Simulation summary

DFT-r2SCAN predicts that oxygen vacancy with 2 incorporated hydrogen atoms near the interface of amorphous Al2O3 on amorphous InGa3Zn2O8 (0.3 Å into the amorphous InGa3Zn2O8 from interface 1) (remark: one site in one model; one charge is only metastable; the glass itself may hold the carrier; the same calculation in HSE06 missed its lab check) has an E_t − E_v (+2/0), a-InGa3Zn2O8 of 2.39 eV.

DFT-HSE06 predicts that an O vacancy near the interface of amorphous HfO2 on amorphous InGa3Zn2O8 (1.4 Å into the amorphous InGa3Zn2O8 from interface 1) (remark: one site in one model; one charge is only metastable; the glass itself may hold the carrier; includes a wider rearrangement of the stack; a lower structure may be missing; this method missed its lab check) has an E_t − E_v (+2/0), a-InGa3Zn2O8 of 3.16 eV.